Simulation summary

gas-phase ion-pair formation e⁻ + MoO2(Me-amd)2 → MoO(Me-amd)2⁺ + O⁻ + e⁻, Me-amd: N,N'-dimethylacetamidinato
functional: ωB97M-V//ωB97X-D3(BJ)
remark: not checked against measurements
reaction threshold energy from thermochemistry at 0 K: 9.08 eV

Sm-doped polar orthorhombic Hf0.5Zr0.5O2 (Pca2₁) with Sm on 6.25% of cation sites and charge-compensating vacancies on 1.56% of O sites, cell and ions relaxed to zero stress, single Hf15Zr15Sm2O63 SQS cell
functional: r²SCAN+rVV10
remark: not checked against measurements
ε∞ (mean): 4.85

elementary step SiCl3I* → SiCl3* + I* on the Si-terminated (011) surface of MnP-type RhSi (axes b < a < c)
functional: optB88-vdW//rev-vdW-DF2
remark: not checked against measurements
ΔE of reaction with adsorbates at infinite separation: -1.32 eV

anion fragmentation (Rh(PF3)2⁻ → Rh(PF3) + PF3⁻, gas phase)
functional: ωB97M-V//ωB97X-D3(BJ)
remark: not checked against measurements
E_diss at 0 K: 4.07 eV

the aqueous cleavage of the Sb-O bond of Sb(OH)2-OSb(OH)2 (a cluster model of the native oxide of a III-V compound of Sb) by HF, 3 further explicit waters, etchant at 1 mol/L, a second alternative to the lowest path found, associative path
functional: r²SCAN-D4/SMD//B3LYP-D4
remark: this method missed its lab check; rough, as a constrained structure stands in for a saddle
overall free-energy barrier ΔG‡ (25 °C, largest climb from the reactants or any earlier minimum): 38.3 kJ/mol

reaction Mo(C6H6)* → Mo* + C6H6* on Mo(110) precovered with 4.5 CN per nm², cell cross-section 1.12 nm^2
functional: rev-vdW-DF2
remark: this method missed its lab check on clean surfaces' barriers; the layer rearranges into a higher form than its reference, and a lower one may exist; only an estimate, as no saddle converged
intrinsic activation energy of the surface step, from the adsorbed reactant: 2.55 eV
reverse Ea relative to isolated adsorbed products: 2.12 eV

hydroxylated m-HfO2(-111) with terminal and bridging OH coverages of 2.3 and 2.3 nm⁻², Br atom (in Br3Hf; bonded to Hf, and to Hf of the surface; Br-Hf 2.66 Å, Br-surface Hf 2.87 Å) of the adsorbed product of the step O-H* + HfBr4 → O-HfBr3* + HBr, surface coverage 0.76 nm⁻²
functional: PBEsol ΔSCF on r²SCAN+rVV10 geometries
remark: its lab check passed, but had no case like this; the product may have lower forms
Br 3d5/2 core-level binding energy (CLBE, from the surface's pre-adsorption vacuum level, aligned to one measured peak): 74.11 eV

Q³ α-cristobalite SiO2(101) surface (4.9 SiOH nm⁻²), band of the torsion of OH bonded to Si (mixed with the bend of HfH bonded to five C, N and O; the lower in wavenumber of 2 such; one mode per cell) at the reacting site after the step O-Hf(C5H5)(NMe2)2* → O-HfH(C5H5)(NMe2)* + MeN=CH2 (earlier: HfCp(NMe2)3 binds at O-H and loses NMe2 as HNMe2), supercell cross-section 1.6 nm²
functional: PBEsol
remark: not checked against measurements; the product may have lower forms; less sure, as it couples to atoms that were held; rough, from few k-points
total in-plane IR intensity per cell (both components added): 99 km/mol